Calculations on an O atom (neighbours Ga at 1.80 Å (which has 4 O), Zn at 1.93 Å (4 O), In at 2.21 Å (6 O)) in amorphous InGaZnO4 (cooled at 3 K/ps) (defect-free, quenched sample 2, rearranged to a lower form, 1 eV broadening, energy scale calibrated to ZnO's measured peak) with LAK with a full core hole on r²SCAN geometries (remark: such values missed their lab check; a learned potential made the glass) yield a photon energy at which the O K-edge absorption cross section first reaches 0.25 Mb of 531.97 eV, a centre of gravity of the oxygen K-edge X-ray absorption spectrum over 528–548 eV of 538.69 eV, an energy of the 1st of 3 peaks in the oxygen K-edge X-ray absorption spectrum of 533.8 eV, an O K-edge absorption peak energy (2nd of 3 peaks) of 537.5 eV and an O K-edge absorption peak energy (3rd of 3 peaks) of 546.5 eV.